Calculated properties

r2SCAN predicts that an In atom (bonded to 5 O; to 6 O without the defect; 2.60 Å from the defect) at an O vacancy holding one H (charge +1; as H on metal; the missing O was bonded to 1 In and 3 Zn; nearest metals Zn at 1.9 Å, Zn at 2.3 Å, In at 2.6 Å, Zn at 2.9 Å and Ga at 3.2 Å) in amorphous InGaZnO4 (cooled at 270 K/ps) (remark: not checked against measurements; a learned potential made the glass; includes a lasting rearrangement of the glass; without the cell's charged background, about 0.2 eV higher per unit of positive charge; with the core hole its sign may differ) has an In 1s XPS binding energy shift (initial-state approximation) referenced to the mean of all In sites in the defect-free film of -0.23 eV and an initial-state In 1s core-level binding energy shift relative to the same atom in the defect-free structure of 0.13 eV.